Simulation summary

## GeAs2Se4 [#166]
HSE06 results
theoretical E_g^dir: 0.67 eV
theoretical energy gap including spin-orbit interaction: 0.61 eV

## CaCe2PN5 [#140]
HSE06 results
theoretical E_g^dir: 1.63 eV
theoretical energy gap including spin-orbit interaction: 1.42 eV

## Ba2ZnTeO6 [#166]
HSE06 results
theoretical E_g^dir: 4.06 eV
theoretical density: 6.64 g/cm3
energy above the convex hull of competing phases: -25 meV/atom

## KGdPdO3 [#12]
HSE06 results
theoretical E_g^dir: 2.71 eV

## Rb2Ga4O7 [P-31m]
HSE06 results
theoretical E_g^dir: 4.74 eV

## Tl3NbSe4 [#217]
HSE06 results
theoretical E_g^dir: 2.63 eV
theoretical energy gap including spin-orbit interaction: 2.26 eV

## O3-NaCrO2
HSE06 results
theoretical E_g^dir: 4.91 eV

## Ti3Sn7O20 [Cmmm]
HSE06 results
theoretical E_g^dir: 3.32 eV
theoretical energy gap including spin-orbit interaction: 3.32 eV
energy above the convex hull of competing phases: 28 meV/atom

## Ca3Zn3Te2O12 [Ia-3d]
HSE06 results
theoretical E_g^dir: 4.30 eV
theoretical density: 5.07 g/cm3
energy above the convex hull of competing phases: -53 meV/atom

## Sr2MgUO6 [#14]
HSE06 results
theoretical E_g^dir: 4.05 eV

## Sr(OH)2 [#62]
HSE06+D3 results
theoretical E_g^dir: 6.25 eV
theoretical energy gap including spin-orbit interaction: 6.07 eV
theoretical density: 3.59 g/cm3
energy above the convex hull of competing phases: -53 meV/atom

## In2TeSe4 [#12]
HSE06 results
theoretical E_g^dir: 1.78 eV
theoretical energy gap including spin-orbit interaction: 1.33 eV

## NiSc7W12O48 [#1]
HSE06 results
theoretical E_g^dir: 2.21 eV

## AgCd2AlTe4 [#121]
HSE06 results
theoretical E_g^dir: 1.82 eV
theoretical energy gap including spin-orbit interaction: 1.58 eV

## Ba2SrUO6 [#225]
HSE06 results
theoretical E_g^dir: 4.23 eV

## Zr7O11N2 [#1]
HSE06 results
theoretical E_g^dir: 4.59 eV